First-principles data

According to r2SCAN, the Al-doped (101̄3)[12̄10] symmetric tilt grain boundary in hcp Ru (substituting for Ru, 1.5 solute atoms per nm²) has a minimum Al-Ru distance of 2.51 Å, a net atomic charge of the Al solute from Bader analysis of 1.99 e and an expansion normal to the boundary relative to the clean boundary of 0.00 Å.